Task: estimate the r2SCAN result for a Cl substitutional on O next to an Al substitutional on Zr in monoclinic zirconium(IV) oxide (net charge 0, at the O lattice position having 3 Zr atoms 2.05 to 2.16 Å away).
Answer: Bader charge of one Zr atom 3.3 Å from the defect center 2.62 e, Bader charge of one O atom 3.3 Å from the defect center -1.36 e, Bader charge of one Zr atom 3.5 Å from the defect center 2.60 e, Bader charge of one O atom 3.6 Å from the defect center -1.30 e, Bader charge of one O atom 3.8 Å from the defect center -1.35 e and Bader charge of one O atom 3.9 Å from the defect center -1.30 e

Task: estimate the r2SCAN result for a Zr substitutional on Mo in Mo3Al [Pm-3n].
Answer: Zr Bader charge 1.10 e, local magnetic moment on Zr 0 μ_B, V_rel 6.1 Å3, shortest Zr-Mo interatomic distance 2.53 Å and shortest Zr-Al interatomic distance 2.80 Å

Q: What does r2SCAN give for an O vacancy defect next to a La substitutional on Zr in hafnium zirconate [Pc] (polar orthorhombic phase, Hf and Zr in alternate (001) planes, charge -1, on the O site with 2 Zr at 2.04 to 2.16 Å and 1 Hf at 2.13 Å, atom: Zr with 6 O at 2.03 to 2.27 Å, 2.2 Å from the defect) (remark: the vacancy's electrons may be shared out unevenly)?
A: The Zr Bader charge q (ground state) is 2.20 e and the Δq_Bader(Zr) relative to the pristine bulk is -0.47 e.

Task: estimate the r2SCAN result for a Zr atom (bonded to 6 O at 2.08 to 2.32 Å; 2.0 Å from the defect's centre; 5.0 Å into the orthorhombic Hf0.5Zr0.5O2 from the electrode's outer plane that the polarization points towards) at an O vacancy (4.1 Å into the orthorhombic Hf0.5Zr0.5O2 from the electrode's outer plane that the polarization points towards) in a stack of orthorhombic Hf0.5Zr0.5O2 between W(001) electrodes (remark: one small model of the interface).
Answer: q_Bader(Zr) in the ground state 2.21 e

Task: estimate the r2SCAN result for cleavage through a sheet of Zr on Rh sites in the (111) plane of Rh [Fm-3m] (4.0 Zr per nm² or 1 per 4 primitive cells of the plane, neutral cell, cut between atomic planes 2.19 Å apart, with Zr in the crystal before cleaving) (remark: r2SCAN probably overstates the clean faces' magnetism).
Answer: Zr Bader charge 1.72 e, shortest Zr-Rh interatomic distance 2.687 Å and expansion perpendicular to the sheet 0.16 Å

Q: What does r2SCAN give for an extra Zr atom in amorphous Ni50Zr50 (relaxed from the largest voids, mean over sites) (remark: a learned potential made the glass)?
A: The QTAIM charge of Zr at the saddle point of the hop with the smallest migration barrier is 0.84 e, the atomic volume of Zr from Bader analysis, saddle point of the easiest hop is 17.5 Å3, the Zr magnetic moment at the saddle point of the easiest hop is 0 μ_B and the minimum Zr–neighbour separation at the saddle point of the most facile hop is 2.48 Å.

Q: What does r2SCAN give for a Zr substitutional on Al next to a Ge substitutional on Al in sapphire (aluminum(III) oxide) (charge -2, atom: Zr with 6 O at 2.00 to 2.24 Å, part of the defect)?
A: The Zr Bader charge q (ground state) is 2.42 e.

Q: What does r2SCAN give for Zr diffusing interstitially in tungsten mononitride [Pm-3m]?
A: The Bader charge of Zr in the lowest-energy configuration is 1.98 e, the magnetic moment of Zr in the lowest-energy state is 0 μ_B, the ΔV_rel (ground state) is 11.2 Å3 and the nearest zirconium-nitrogen separation in the lowest-energy state is 2.17 Å.